Computed values

compound, symmetry, case, method, energy of substitution [eV]
ZrSiS, P4/nmm, "Sb substituting for Si, 1 in 8", r2SCAN, 1.3